PBEsol predicts that Na diffusing interstitially in gallium(III) antimonide (path: the lowest for long-range travel, charge +1) (remark: not checked against measurements) has an activation barrier for hopping of 0.87 eV, an activation volume for migration (positive when the barrier increases with pressure) of 6.2 Å3, a strain derivative of the migration barrier for biaxial strain in the (001) plane (tensile positive) of -20 meV/%, a lower limit over orientations of the slope of hopping barrier versus tensile strain, uniaxial loading along [110] of -30 meV/% and a maximum strain derivative of the migration barrier over orientations, uniaxial stress along [110] (tensile strain positive) of 11 meV/%.
PBEsol predicts that Br diffusing interstitially in c-boron monoarsenide (path: the lowest for long-range travel, charge +1) (remark: an unconfirmed saddle; not checked against measurements) has an activation barrier for hopping of 1.15 eV, an activation volume for migration (positive when the barrier increases with pressure) of 0.9 Å3, a biaxial strain sensitivity of the activation energy for migration, (001) plane, tension positive, signed minimum over orientations of -117 meV/%, a rate of change of the diffusion barrier with equibiaxial tensile strain in the (001) plane, highest value over orientations of 199 meV/%, a lower limit over orientations of the slope of hopping barrier versus tensile strain, uniaxial loading along [110] of -57 meV/% and a maximum strain derivative of the migration barrier over orientations, uniaxial stress along [110] (tensile strain positive) of 104 meV/%.
PBEsol predicts that diffusion of the interstitial O along the coincidence interface of tetragonal MoSi2(110) with Ti(0001) (matched at 4:9 surface cells, rotated by 0.1°, Ti strained by 2.8% and 2.5%) (remark: the same calculation in r2SCAN missed its lab check; an idealized interface; the defect probably lies lower away from the interface) has a migration activation energy E_a,m parallel to [-111] of 1.62 eV, a migration barrier in the plane, perpendicular to [-111] of 1.62 eV, a migration barrier along the easiest direction, referenced to bulk of 0.75 eV and a migration barrier in the easiest direction minus the bulk's, plus the segregation energy of -4.79 eV.
HSE06 gives Mn diffusing interstitially in hafnon (hafnium orthosilicate) (path: the lowest for long-range travel along one line, charge +3) (remark: not checked against measurements) an activation barrier for hopping of 0.75 eV and an activation volume for migration (positive when the barrier increases with pressure) of 0.8 Å3.
optB86b-vdW on r²SCAN geometries gives Os diffusing by the vacancy mechanism in cobalt disilicide (Fm-3m) (on Co's site, paired with a vacancy of Co) (remark: not checked against measurements; an upper bound; activation energies built on it missed their lab check) an E_m (3D) of 2.10 eV and a highest saddle-point energy for solute jumps, relative to the most stable solute–vacancy pair of 1.60 eV.
RPBE gives diffusion of the pair of substitutional Si and a vacancy on Cu sites along the (101)[010] symmetric tilt grain boundary in θ-CuAl2 (remark: not checked against measurements; a path might leave an antisite behind; a lower structure of the clean boundary exists; a lower path may exist) a migration activation energy E_a,m parallel to [010] of 1.20 eV, a migration activation energy E_a,m parallel to [-101] of 1.20 eV, a migration barrier along the easiest direction, referenced to bulk of 0.31 eV and a migration barrier in the easiest direction minus the bulk's, plus the segregation energy of 0.29 eV.
optB86b-vdW on r²SCAN geometries predicts that Cr diffusing interstitially in hafnium monocarbide (Fm-3m) (remark: not checked against measurements) has an E_m (3D) of 1.28 eV and a formation energy of the highest transition state for Cr migration, referenced to bulk Cr of 8.22 eV.
r2SCAN gives diffusion of the N self-interstitial in bulk rock-salt TiN (remark: not checked against measurements) a barrier to migration of 0.64 eV.
PBEsol on r²SCAN geometries predicts that Mo migration by the vacancy mechanism in TiSi2 (Cmcm) (on Ti's site, paired with a vacancy of Ti, axes a < c < b) (remark: not checked against measurements; activation energies built on it missed their lab check) has an energy barrier for migration parallel to [001] of 5.29 eV, an upper-bound migration barrier for diffusion in the (010) plane of 5.66 eV, an E_m (3D), upper bound of 7.12 eV and a highest saddle-point energy for solute jumps, relative to the most stable solute–vacancy pair of 5.29 eV.
RPBE on r²SCAN geometries gives Ti migration by the interstitial mechanism in Ta5N6 (P63/mcm) (remark: not checked against measurements; a lower path may be missing; may be a little too low, as the path may rely on the cell's periodic images) an E_m in the (001) plane of 3.98 eV, an E_m (3D), upper bound of 6.93 eV and a formation energy of the highest transition state for Ti migration, referenced to bulk Ti of 4.02 eV.
PBEsol on r²SCAN geometries predicts that Rh diffusing interstitially in iridium monosilicide (Pnma) (axes b < a < c) (remark: not checked against measurements) has an energy barrier for migration parallel to [010] of 1.53 eV, an E_m (3D) of 2.51 eV, a formation energy of the highest transition state for Rh migration, referenced to bulk Rh of 3.34 eV, a ΔE (true interstitial − most stable form, on a host atom's site) of 0.00 eV and a migration barrier for purely interstitial diffusion, without occupying a host lattice site of 2.19 eV.
PBEsol on r²SCAN geometries predicts that Ti diffusing interstitially in divanadium nitride (P-31m) (remark: not checked against measurements; a lower path may be missing) has an E_m (3D) of 1.51 eV, a formation energy of the highest transition state for Ti migration, referenced to bulk Ti of 6.20 eV and a migration barrier for purely interstitial diffusion, without occupying a host lattice site of 1.06 eV.
r2SCAN gives Ca migration by the vacancy mechanism in Ag (Fm-3m) (on Ag's site, paired with a vacancy of Ag) (remark: not checked against measurements) an E_m (3D) of 0.56 eV, a highest saddle-point energy for solute jumps, relative to the most stable solute–vacancy pair of 0.19 eV and a vacancy–solute binding energy, positive for attraction of 0.19 eV.
PBEsol gives diffusion of the pair of substitutional Ti and a vacancy on Si sites along the coincidence interface of tetragonal MoSi2(110) with Ti-terminated TiN(111) (matched at 4:9 surface cells, rotated by 0.1°, TiN strained by 0.9% and 0.6%) (remark: the same calculation in r2SCAN missed its lab check; an idealized interface) a migration activation energy E_a,m parallel to [-111] of 2.14 eV, a migration barrier in the plane, perpendicular to [-111] of 2.14 eV, a migration barrier along the easiest direction, referenced to bulk of 1.03 eV and a migration barrier in the easiest direction minus the bulk's, plus the segregation energy of 0.22 eV.
RPBE gives the Ge–vacancy pair moving on the Pt sublattice in platinum (path: the lowest for long-range travel) an activation barrier for hopping of 0.75 eV.
RPBE predicts that diffusion of the pair of substitutional Mo and a vacancy on Si sites in bulk MnP-type NiSi (remark: not checked against measurements) has a barrier to migration of 1.27 eV.
HSE06 gives the F–vacancy pair moving on the O sublattice in zircon-type ZrSiO4 (path: the lowest for long-range travel, charge +1) (remark: not checked against measurements) an activation barrier for hopping of 4.26 eV.
PBEsol gives Be diffusing interstitially in disilicon dinitride oxide (Cmc2_1) (path: the lowest for long-range travel along one line, charge +2) (remark: not checked against measurements) an activation barrier for hopping of 0.90 eV.
r2SCAN gives Mn diffusing by the vacancy mechanism in rhodium monosilicide (Pnma) (on Rh's site, paired with a vacancy of Rh, axes b < a < c) (remark: not checked against measurements; an upper bound; activation energies built on it missed their lab check) an energy barrier for migration parallel to [010] of 3.02 eV, an upper-bound migration barrier for diffusion in the (001) plane of 3.28 eV, an E_m (3D), upper bound of 3.49 eV and a highest saddle-point energy for solute jumps, relative to the most stable solute–vacancy pair of 2.06 eV.
r2SCAN predicts that Ag diffusing interstitially in tantalum mononitride (P-62m) (remark: not checked against measurements) has an E_m in the (001) plane of 2.96 eV, an E_m (3D) of 3.00 eV, a ΔE (true interstitial − most stable form, on a host atom's site) of 0.63 eV and a migration barrier for purely interstitial diffusion, without occupying a host lattice site of 2.33 eV.
DD-r²SCAN predicts that Zn migration by the interstitial mechanism in BN (F-43m) (path: the lowest for long-range travel, charge 0) (remark: not checked against measurements) has an activation barrier for hopping of 4.14 eV, an activation volume for migration (positive when the barrier increases with pressure) of -1.8 Å3, a biaxial strain sensitivity of the activation energy for migration, (001) plane, tension positive, signed minimum over orientations of -2 meV/%, a rate of change of the diffusion barrier with equibiaxial tensile strain in the (001) plane, highest value over orientations of 116 meV/%, a lower limit over orientations of the slope of hopping barrier versus tensile strain, uniaxial loading along [110] of -134 meV/% and a maximum strain derivative of the migration barrier over orientations, uniaxial stress along [110] (tensile strain positive) of 237 meV/%.
RPBE on r²SCAN geometries predicts that Os diffusing interstitially in tantalum monocarbide (Fm-3m) (remark: not checked against measurements) has an E_m (3D) of 1.30 eV and a formation energy of the highest transition state for Os migration, referenced to bulk Os of 11.10 eV.
PBEsol gives Sb migration by the interstitial mechanism in zinc-blende GaP (F-43m) (path: the lowest for long-range travel, charge +1) (remark: not checked against measurements) an activation barrier for hopping of 0.99 eV.
PBEsol gives the Nb–vacancy pair moving on the Zr sublattice in B1 zirconium mononitride (path: the lowest for long-range travel) (remark: not checked against measurements) an activation barrier for hopping of 4.47 eV.
optB86b-vdW on r²SCAN geometries predicts that Mg diffusing interstitially in niobium disilicide (P6_222) (remark: not checked against measurements) has an energy barrier for migration parallel to [001] of 0.96 eV, an E_m (3D) of 1.12 eV and a formation energy of the highest transition state for Mg migration, referenced to bulk Mg of 5.30 eV.
PBEsol on r²SCAN geometries gives Ni migration by the vacancy mechanism in Ru2Al3 (I4/mmm) (on Al's site, paired with a vacancy of Al) (remark: not checked against measurements; a lower resting form in this method isn't counted; an upper bound; activation energies built on it missed their lab check) an E_m in the (001) plane of 0.87 eV, an E_m (3D), upper bound of 2.48 eV and a highest saddle-point energy for solute jumps, relative to the most stable solute–vacancy pair of 0.45 eV.
optB86b-vdW on r²SCAN geometries gives Ni migration by the vacancy mechanism in ZrC (Fm-3m) (on C's site, paired with a vacancy of C) (remark: not checked against measurements; activation energies built on it missed their lab check) an E_m (3D) of 2.74 eV and a highest saddle-point energy for solute jumps, relative to the most stable solute–vacancy pair of 1.17 eV.
RPBE on r²SCAN geometries predicts that Mo migration by the vacancy mechanism in Ni3Si (Pm-3m) (on Ni's site, paired with a vacancy of Ni) (remark: not checked against measurements; an upper bound; activation energies built on it missed their lab check) has an E_m (3D) of 0.91 eV and a highest saddle-point energy for solute jumps, relative to the most stable solute–vacancy pair of 0.60 eV.
RPBE on r²SCAN geometries gives Mg migration by the vacancy mechanism in IrAl (Pm-3m) (on Al's site, paired with a vacancy of Al) (remark: not checked against measurements; activation energies built on it missed their lab check) an E_m (3D) of 2.45 eV and a highest saddle-point energy for solute jumps, relative to the most stable solute–vacancy pair of 2.45 eV.
PBEsol predicts that diffusion of the pair of substitutional Si and a vacancy on Ru sites along the Σ5 (210)[001] symmetric tilt grain boundary in CsCl-type RuAl (remark: not checked against measurements; a path might leave an antisite behind) has a migration activation energy E_a,m parallel to [1-20] of 5.46 eV, a migration barrier along the easiest direction, referenced to bulk of -0.16 eV and a migration barrier in the easiest direction minus the bulk's, plus the segregation energy of -3.07 eV.
PBEsol predicts that diffusion of the pair of substitutional S and a vacancy on Al sites in bulk CsCl-type NiAl (remark: not checked against measurements; the defect's lowest form includes an antisite, and might come apart) has a barrier to migration of 2.18 eV.
RPBE on r²SCAN geometries gives Mo diffusing by the vacancy mechanism in AlOs (Pm-3m) (on Al's site, paired with a vacancy of Al) (remark: not checked against measurements; activation energies built on it missed their lab check) an E_m (3D) of 4.68 eV and a highest saddle-point energy for solute jumps, relative to the most stable solute–vacancy pair of 4.68 eV.